When Cd4AsTe2I in I-42m is calculated with r2SCAN+rVV10 shifted to the HSE06 gap, the refractive index perpendicular to the c axis at 589 nm is 2.95 and the refractive index n in the crystallographic c direction at λ = 589 nm is 3.00.